DFT results

Crystal	Space group	System	Theory	Remark	Result
HfZrO4	Pc	C on O's site next to Sr on Hf's site, polar orthorhombic phase, Hf and Zr in alternate (001) planes, charge -1, spin 1/2, on the O site with 2 Hf and 1 Zr at a mean 2.11 Å, about C1 symmetry, nucleus: O with 1 C at 1.45 Å, 2 Zr at 2.27 to 2.28 Å and 2 Hf at 2.28 to 2.60 Å, 1.45 Å from the atom with the most spin	DD-PBE0 on HSE06 geometries	-	isotropic part of the ¹⁷O hyperfine tensor -8.79 MHz; ¹⁷O anisotropic hfi parameter (A∥ − a)/2 -14.0 MHz; nuclear quadrupole coupling constant of ¹⁷O -6.93 MHz; integrated spin magnetization in the atom's Voronoi volume 0.087 electrons
θ-Al2O3	C2/m, #12	F–H complex (F(O)–H(i)), charge +1, spin 1/2, on the O site with 3 Al at a mean 1.83 Å, about C1 symmetry, nucleus: O with 3 Al at 1.73 to 1.84 Å, 2.51 Å from the atom with the most spin	DD-PBE0 on HSE06 geometries	this charge is never the stable one	isotropic part of the ¹⁷O hyperfine tensor -38.2 MHz; ¹⁷O anisotropic hfi parameter (A∥ − a)/2 -7.77 MHz; nuclear quadrupole coupling constant of ¹⁷O 3.54 MHz; integrated spin magnetization in the atom's Voronoi volume 0.046 electrons
monoclinic HfO2	P21/c	Ba on Hf's site next to interstitial Cu, charge 0, spin 1/2, about C1 symmetry, nucleus: O with 1 Cu at 1.90 Å, 2 Hf at 2.02 to 2.13 Å and 1 Ba at 2.46 Å, 1.9 Å from the atom with the most spin	r2SCAN on HSE06 geometries	in a test radical the isotropic part was over 25% off the all-electron value	isotropic part of the ¹⁷O hyperfine tensor -43.3 MHz; ¹⁷O anisotropic hfi parameter (A∥ − a)/2 -17.4 MHz
cubic Y2O3	Ia-3, #206	substitutional Si on the Y site, charge 0, spin 1/2, on the Y site with 6 O at a mean 2.28 Å, about C1 symmetry, nucleus: O with 4 Y at 2.21 to 2.31 Å, 2.31 Å from the atom with the most spin	DFT-HSE06	this charge is never the stable one	isotropic part of the ¹⁷O hyperfine tensor -10.8 MHz; ¹⁷O anisotropic hfi parameter (A∥ − a)/2 -1.80 MHz; nuclear quadrupole coupling constant of ¹⁷O -0.89 MHz; EFG asymmetry parameter η 0.54; integrated spin magnetization in the atom's Voronoi volume 0.040 electrons; site-projected net spin of s character (PAW sphere) 0.001 electrons
m-ZrO2	-	substitutional Os on the Zr site, charge +3, spin 1/2, about C1 symmetry, nucleus: O with 1 Os at 1.94 Å and 3 Zr at 2.25 to 2.41 Å, 1.94 Å from the atom with the most spin	DFT-HSE06	-	isotropic part of the ¹⁷O hyperfine tensor -3.56 MHz; ¹⁷O anisotropic hfi parameter (A∥ − a)/2 -10.4 MHz; nuclear quadrupole coupling constant of ¹⁷O -6.43 MHz; EFG asymmetry parameter η 0.53; integrated spin magnetization in the atom's Voronoi volume 0.049 electrons; site-projected net spin of s character (PAW sphere) 0.001 electrons
beta-Ga2O3	-	substitutional Ir on the Ga site, charge +2, spin 1, on the Ga site with 6 O at a mean 2.00 Å, about Cs symmetry, nucleus: O with 2 Ga at 1.90 to 2.03 Å and 1 Ir at 1.94 Å, 1.94 Å from the atom with the most spin, mean of 2 alike	DD-PBE0 on HSE06 geometries	-	isotropic part of the ¹⁷O hyperfine tensor -10.1 MHz; ¹⁷O anisotropic hfi parameter (A∥ − a)/2 -13.9 MHz; nuclear quadrupole coupling constant of ¹⁷O -4.93 MHz; integrated spin magnetization in the atom's Voronoi volume 0.158 electrons
α-quartz SiO2	P3221, #154	B–Na complex (B(Si)–Na(i)), charge +1, spin 1/2, about C1 symmetry, nucleus: O with 1 B at 1.36 Å and 1 Si at 1.61 Å, 2.8 Å from the atom with the most spin	PBEsol on HSE06 geometries	not fully relaxed	isotropic part of the ¹⁷O hyperfine tensor -2.23 MHz; ¹⁷O anisotropic hfi parameter (A∥ − a)/2 -6.16 MHz; nuclear quadrupole coupling constant of ¹⁷O -5.81 MHz; integrated spin magnetization in the atom's Voronoi volume 0.036 electrons
MgO	Fm-3m	Nb on Mg's site, charge +2, spin 1/2, about D4h symmetry, nucleus: O with 6 Mg at 2.05 to 2.12 Å, 4.7 Å from the atom with the most spin, mean of 8 alike	DFT-HSE06	-	isotropic part of the ¹⁷O hyperfine tensor -0.69 MHz; ¹⁷O anisotropic hfi parameter (A∥ − a)/2 -0.24 MHz; nuclear quadrupole coupling constant of ¹⁷O -0.08 MHz; integrated spin magnetization in the atom's Voronoi volume 0.001 electrons; p-projected spin magnetization within the atom's PAW sphere 0.001 electrons
wurtzite ZnO	-	Cu–S complex (Cu(Zn)–S(O)), charge +2, spin 1/2, about C1 symmetry, nucleus: O with 1 Cu at 1.82 Å and 3 Zn at 1.97 to 2.03 Å, 1.82 Å from the atom with the most spin, mean of 2 alike	DFT-HSE06	-	isotropic part of the ¹⁷O hyperfine tensor -19.3 MHz; ¹⁷O anisotropic hfi parameter (A∥ − a)/2 -14.8 MHz; nuclear quadrupole coupling constant of ¹⁷O -1.43 MHz; EFG asymmetry parameter η 0.62; integrated spin magnetization in the atom's Voronoi volume 0.081 electrons; site-projected net spin of s character (PAW sphere) 0.003 electrons
HfSiO4	I41/amd	Co on Hf's site, charge 0, spin 5/2, about Cs symmetry, nucleus: O with 1 Si at 1.63 Å, 1 Co at 1.98 Å and 1 Hf at 2.23 Å, 1.98 Å from the atom with the most spin	PBEsol on HSE06 geometries	-	isotropic part of the ¹⁷O hyperfine tensor -15.6 MHz; ¹⁷O anisotropic hfi parameter (A∥ − a)/2 -2.22 MHz; integrated spin magnetization in the atom's Voronoi volume 0.169 electrons
argutite (GeO2)	-	substitutional Cu on the Ge site, charge -2, spin 1/2, about C2h symmetry, nucleus: O with 2 Ge at 1.80 to 1.81 Å and 1 Cu at 2.00 Å, 2.0 Å from the atom with the most spin, mean of 2 alike	PBEsol on HSE06 geometries	-	isotropic part of the ¹⁷O hyperfine tensor -44.9 MHz; ¹⁷O anisotropic hfi parameter (A∥ − a)/2 -11.9 MHz; integrated spin magnetization in the atom's Voronoi volume 0.069 electrons
tetragonal TiSrO3	I4/mcm, #140	substitutional Tc on the Ti site, charge 0, spin 3/2, about C1 symmetry, nucleus: O with 2 Ti at 1.88 to 2.04 Å and 2 Sr at 2.66 to 2.70 Å, 4.4 Å from the atom with the most spin	DFT-HSE06	some of the distortion may be the host's own	isotropic part of the ¹⁷O hyperfine tensor -0.22 MHz; ¹⁷O anisotropic hfi parameter (A∥ − a)/2 -0.37 MHz; nuclear quadrupole coupling constant of ¹⁷O -1.03 MHz; EFG asymmetry parameter η 0.20; integrated spin magnetization in the atom's Voronoi volume 0.005 electrons; p-projected spin magnetization within the atom's PAW sphere 0.004 electrons